DFT results

DFT (PBE) run on IrPd (1 1 0) (No. 123), 9.7 Å thick film finished: work function = 5.2 eV
rev-vdW-DF2 run on In₂TeSe (No. 156), 2D sheet, 1L (remark: doubtful) finished: E_vac − E_CBM = 4.8 eV
DFT (PBE) run on NiAs-type CrTe (P63/mmc), (10-10) surface, 7.0 Å film finished: net spin moment = 1.9 μB per atom
r2SCAN meta-GGA run on SiC (No. 12), neutral Si vacancy (3-fold site), cell size N_atoms = 48 finished: largest displacement magnitude among host-lattice atoms = 0.270 angstrom